Calculated properties

We ran r2SCAN molecular dynamics on the recoil ejection of O from the surface of Si0.5Ge0.5(100)-(2×1):H, one H per dimer atom, with an added O areal density of 3.3 nm⁻² (individual trajectory of oxygen recoiling perpendicularly outward from 1.36 Å below the slab's highest atom, initial kinetic energy 12.35 eV, 2 O–Si bonds to the surface, 0 K, 1.22 nm² cell) and found that its outward normal displacement of O at t = 58.73 fs is 3.50 Å and its outward normal displacement of O at t = 80.17 fs is 4.03 Å.